DFT results

0.5 ML O(3-fold hollow)/Mo(110)-(2×1), surface Mo atom (bonded to H, 2 O and 10 Mo; 1.1 Å below the adsorbate-free surface's top heavy atom) beside adsorbed atomic H, coverage 0.89 per nm²
functional: r²SCAN+rVV10
d(Mo–H): 2.03 Å
shortest Mo–O bond length: 2.04 Å
longest Mo-O bond distance: 2.06 Å
lower end of the Mo–Mo bond-length range: 2.64 Å
Mo-Mo bond length (max): 3.19 Å